First-principles data

Q: What does hybrid DFT (HSE06) give for Se substituting for S in Ag3AsS4 in I-42m (1 in 32)?
A: The a is 5.770 angstrom, the unit cell dimension c is 11.15 angstrom, the avg. dopant–NN distance (4 neighbors) is 2.585 angstrom and the atomic volume change ΔΩ/Ω0 is 0.322 %.

Q: What does DFT (r2SCAN) give for Zr2Ni4AlSb in C2/m?
A: The a is 7.172 angstrom, the lattice parameter b is 4.140 angstrom, the unit cell dimension c is 8.179 angstrom, the crystal density is 7.741 g/cm^3, the average nearest-neighbour interatomic distance is 2.531 angstrom and the average nearest-neighbor distance around Al (CN = 6) is 2.477 angstrom.

Task: estimate the DFT (PBEsol) result for monoclinic Al4IIn4S7 in Cm (distant pair).
Answer: a 13.41 angstrom, lattice parameter b 12.02 angstrom, unit cell dimension c 10.44 angstrom and minimum I–I separation 6.010 angstrom

Task: estimate the DFT (PBEsol) result for Pd substituting for Pt (next to 3 Al and 6 Hf) in HfPtAl in P-62m (1 in 9).
Answer: a 7.093 angstrom, unit cell dimension c 3.546 angstrom, avg. dopant–NN distance (9 neighbors) 2.754 angstrom and atomic volume change ΔΩ/Ω0 -0.080 %

Q: What does DFT (PBEsol) give for ZrTiCu in P4/nmm?
A: The a is 3.365 angstrom, the unit cell dimension c is 8.902 angstrom, the crystal density is 6.677 g/cm^3, the average nearest-neighbour interatomic distance is 2.682 angstrom and the average nearest-neighbor distance around Cu (CN = 14) is 2.949 angstrom.

Task: estimate the r2SCAN+rVV10 result for trigonal MoSeTe3W in P3m1.
Answer: a 3.474 angstrom and unit cell dimension c 27.92 angstrom

Task: estimate the DFT (r2SCAN) result for a tin atom occupying a gold lattice site in auricupride (AuCu3) (1/8 substitution).
Answer: a 3.747 angstrom, avg. dopant–NN distance (12 neighbors) 2.675 angstrom and atomic volume change ΔΩ/Ω0 1.133 %

Task: estimate the DFT (r2SCAN) result for V substituting for Sn in A15 Nb3Sn in Pm-3n (1 in 8).
Answer: a 5.285 angstrom, avg. dopant–NN distance (12 neighbors) 2.890 angstrom and atomic volume change ΔΩ/Ω0 -1.090 %

Task: estimate the DFT (r2SCAN) result for a chromium atom occupying a silicon lattice site in O3SiZn ilmenite (1/8 substitution).
Answer: a 4.786 angstrom, unit cell dimension c 13.78 angstrom, avg. dopant–NN distance (6 neighbors) 1.911 angstrom and atomic volume change ΔΩ/Ω0 1.256 %

Task: estimate the DFT (r2SCAN) result for Ga substituting for B in VW2B2 in P4/mbm (1 in 12).
Answer: a 5.934 angstrom, unit cell dimension c 3.164 angstrom, average distance from the dopant site to its nearest neighbor 2.102 angstrom and atomic volume change ΔΩ/Ω0 3.043 %

Q: What does DFT (PBEsol) give for tetragonal MnRbSe2 in I-4m2?
A: The a is 3.936 angstrom and the unit cell dimension c is 13.86 angstrom.

Q: What does DFT (r2SCAN) give for a bismuth atom occupying a tellurium lattice site in tetragonal Ag2GeTe4Zn in I-42m (1/16 substitution)?
A: The a is 6.138 angstrom, the unit cell dimension c is 13.04 angstrom, the avg. dopant–NN distance (4 neighbors) is 2.773 angstrom and the atomic volume change ΔΩ/Ω0 is 0.204 %.

Q: What does DFT (r2SCAN) give for an iodine atom occupying a tellurium lattice site in monoclinic Nb5Te in C2/m (1/4 substitution)?
A: The a is 4.591 angstrom, the lattice parameter b is 13.83 angstrom, the unit cell dimension c is 3.501 angstrom, the avg. dopant–NN distance (14 neighbors) is 3.100 angstrom and the atomic volume change ΔΩ/Ω0 is 0.170 %.

Task: estimate the DFT (r2SCAN) result for orthorhombic Fe6Mn3PdPt2 in Pmm2 (remark: doubtful: the cells may differ in a second way, such as a distortion that only some of them made, so their differences needn't come from the stated change).
Answer: a 4.127 angstrom, lattice parameter b 4.165 angstrom and unit cell dimension c 9.522 angstrom

Q: What does DFT (r2SCAN) give for La3AlN in R-3m?
A: The a is 7.214 angstrom and the unit cell dimension c is 8.827 angstrom.

Task: estimate the DFT (r2SCAN) result for orthorhombic La4Pd3Pt in Pmm2.
Answer: a 3.979 angstrom, lattice parameter b 4.601 angstrom and unit cell dimension c 11.15 angstrom